DFT results

amorphous InGaZnO4 with 6.9 OH groups/nm², Mo atom (in a molecule with no bond to the surface; bonded to 6 C) of intact adsorbed Mo(CO)6, coverage 0.86 × 10¹⁴ cm⁻² / r2SCAN ΔSCF on r2SCAN+rVV10 geometries (remark: not checked against measurements; one small patch, and a learned potential made the glass; the surface is metastable, as it has a lower form; less sure for a transition metal in a compound) / core-level Mo 3d5/2 binding-energy shift (relative to Mo bonded to 6 C in gaseous hexacarbonylmolybdenum) -1.17 eV / initial-state part of the Mo 3d5/2 shift (relative to Mo bonded to 6 C in gaseous hexacarbonylmolybdenum) -0.33 eV / final-state (screening) part of the Mo 3d5/2 shift (relative to Mo bonded to 6 C in gaseous hexacarbonylmolybdenum) -0.84 eV
OH/H-terminated Si0.5Ge0.5(100) (OH on Si and H on Ge of each dimer, alternating sides along the row), Mo atom (in F6Mo; bonded to 6 F, and to Ge of the surface) of reacted MoF6 (split into F5Mo (on Ge) and F (on Si)), coverage 0.82 × 10¹⁴ cm⁻² / r2SCAN ΔSCF on r2SCAN+rVV10 geometries (remark: not checked against measurements; one random arrangement of the alloy; other products may be lower; less sure, as electrons probably drifted into a level that the hole pulls down; functionals disagree widely; less sure for a transition metal in a compound) / core-level Mo 3d5/2 binding-energy shift (relative to Mo bonded to 6 F in gaseous MoF6) -7.61 eV / final-state (screening) part of the Mo 3d5/2 shift (relative to Mo bonded to 6 F in gaseous MoF6) -4.49 eV
α-cristobalite SiO2(101) surface with 2.4 OSi(CH3)3 and 2.4 OH groups per nm², Mo atom (in a molecule with no bond to the surface; bonded to 4 N) of intact adsorbed Mo(NtBu)2(NMe2)2, coverage 0.61 × 10¹⁴ cm⁻² / HSE06 ΔSCF on r2SCAN+rVV10 geometries (remark: not checked against measurements; one of several forms of this termination; less sure for a transition metal in a compound) / core-level Mo 3d5/2 binding-energy shift (relative to Mo bonded to 4 N in gaseous Mo(NtBu)2(NMe2)2) -0.63 eV